Simulation summary

According to rev-vdW-DF2//r²SCAN+rVV10, the etch step (*O)Si(OH)3 + H2O(g) + H2O(g) → *OH + H2O(g) + Si(OH)4(g) (H2O breaking the last Si-O back bond, with a second H2O as the proton's relay; once the site has reacted with 1 H2O) on hydroxylated α-quartz SiO₂(0001) (9.7 geminal silanols/nm²) (1.44 nm² surface cell) (remark: r2SCAN+rVV10 missed its lab check on barriers; a better way to the gas may need less; a higher saddle may lie on the way) has a ΔE_overall (maximum of later-state minus earlier-state energy, incl. desorption) of 2.30 eV.
At the HSE06 on r²SCAN geometries level, an H atom (neighbours In at 1.78 Å (which has 4 O); nearest O at 2.72 and 2.74 Å) at an O vacancy holding one H (charge -1; as H on metal; the missing O was bonded to 3 In; nearest metals In at 2.0 Å, In at 2.6 Å, In at 2.9 Å, Zn at 3.1 Å and In at 3.6 Å) in a-InGaZnO₄ (low density, 4.75 g/cc) (remark: such values missed their lab check, which had only other elements; a learned potential made the glass; metals trap two of the electrons, and in HSE06 such forms are almost never as stable as charge +1) shows a ²H quadrupole coupling constant C_Q of 0.050 MHz and a quadrupole asymmetry parameter η of 0.17.
According to r²SCAN+rVV10, HfCl4 adsorbed on β-Si3N4(0001) with 6.0 Cl and 6.0 NH per nm² (coverage 0.67 per nm², intact) (remark: not checked against measurements) has an electronic adsorption energy ΔE_ads, exothermic negative of -0.33 eV.
According to ωB97X-D3(BJ), gaseous ZrF2(NMe2)2 (name: bis(dimethylamido)difluorozirconium) has a zero-point vibrational energy of 4.568 eV.
At the DD-RSH-CAM level, Sn on the Ge site in α-quartz GeO₂ (space group No. 152) shows a minimum stable charge q_min of 0.00 e.
According to harmonic transition-state theory on optB88-vdW//rev-vdW-DF2, conversion of the ring species cyclo[C(CHCH₃)CHCHCHCHCH]* to cyclo[C(CHCH₂)CHCHCHCHCH]* with release of H* onto Ru(0001) (remark: the same calculation in rev-vdW-DF2 missed its lab check on barriers) has a log10 of the forward rate constant in s⁻¹ at 200 °C of 6.2, a log10 of the forward rate constant in s⁻¹ at 300 °C of 7.4, a log10 of the forward rate constant in s⁻¹ at 400 °C of 8.3 and a log10 kb (s⁻¹ per site, unit coverages) at 300 °C of 4.7.
According to transition-state theory on optB88-vdW//r²SCAN+rVV10, the reaction PhCOOH → C7H5O2* + H* (by O-H scission; PhCOOH = benzoic acid) on amorphous HfO₂ surface with an OH density of 6.7 nm⁻² (1.19 nm² supercell, gas pressure 10 Pa) (remark: r2SCAN+rVV10 missed its lab check on sticking probabilities; no saddle was found; one patch of a glass that a learned potential made; other bonds change too; the product can fall back, so it assumes a further step that takes 1 s) has a log10(r_net / s⁻¹) per site at 150 °C, competing reactions neglected of -2.2, a log10(r_net / s⁻¹) per site at 250 °C, competing reactions neglected of -1.8, a log10(r_net / s⁻¹) per site at 350 °C, competing reactions neglected of -2.3 and a log10(r_net / s⁻¹) per site at 450 °C, competing reactions neglected of -3.9.
At the harmonic transition-state theory on rev-vdW-DF2 level, the reaction CH3C(CH2)CH3* → CH3C(CH2)CH2* + H* on Si-terminated tetragonal MoSi2(112) (remark: this method missed its lab check on barriers) shows a log10 of the forward rate constant in s⁻¹ at 200 °C of 7.6, a log10 of the forward rate constant in s⁻¹ at 300 °C of 8.7, a log10 of the forward rate constant in s⁻¹ at 400 °C of 9.4, a log10 kb (s⁻¹ per site, unit coverages) at 300 °C of 6.2 and a reactive sticking coefficient at 300 °C (log10) of -0.1.